Simulation summary

We ran r2SCAN on the Oᵢ-S_Si associate in diamond cubic elemental silicon (charge +1, C1 symmetry) and found that its ⟨d(O–Si)⟩ (defect O, 2 neighbors, 64-site cell, 1 k-point) is 1.620 Å, its ⟨d(S–Si)⟩ (defect S, 2 neighbors, 64-site cell, 1 k-point) is 2.282 Å and its total magnetic moment (spin contribution) is 1 Bohr magnetons.